First-principles data

compound  space group  lab value  theory  result
AuCd4  P-3m1  -  r²SCAN  elastic shear modulus 14 GPa; tensile modulus 39 GPa
TiBr3  P-1  TiBr3 (BiI3 type, R-3): formation enthalpy -553 kJ/mol  r²SCAN+U+rVV10  formation energy from the elements -1.43 eV/atom
Lu3Ni2CuAl3  P-62m  -  r²SCAN  formation energy from the elements -0.57 eV/atom
KTlF4  I41/a  KTlF4 (P31): density 5.65 g/cm³ (measured density)  r²SCAN  ρ 5.62 g/cm³; signed distance to the hull of all other phases (positive above) 52 meV/atom; E_coh 3.44 eV/atom